Simulation summary

[PBEsol+U] WMoO₄ (Cm), freestanding sheet, 3 layers: computed VBM–CBM gap = 0.80 eV
[HSEsol] CsNaF2 (R-3m), (11-20) surface, 3.8 Å film: E_vac − E_CBM = 0.90 eV